DFT results

Ge2Pb3Sn5 in #44 / r²SCAN / density of states within about 0.2 eV of the Fermi level 0.180 states/eV per atom
Co3GaHf3In2Ni3 in #44 / WC / density of states within about 0.4 eV of the Fermi level 0.835 states/eV per atom / spin polarisation near the Fermi level -3.59 % / largest spin moment on one atom 0.262 μB
Al2Cu2O3S in #8 / SevenNet-0 (machine-learned potential) / shear modulus (Hill average) 38.92 GPa / Young's modulus (Hill average) 104.9 GPa / Poisson's ratio (Hill average) 0.347 / longitudinal speed of sound in a polycrystal 5.926 km/s / transverse speed of sound in a polycrystal 2.865 km/s / elastic Debye temperature 425.6 K
GeMn2 in #194, -0.5% biaxial strain in the (0001) plane / OFR2 / density of states within about 0.2 eV of the Fermi level 0.733 states/eV per atom / spin polarisation near the Fermi level -14.23 % / largest spin moment on one atom 2.628 μB / energy relative to the unstrained cell 1.074 meV/atom / mean in-plane stress, positive in tension -2.292 GPa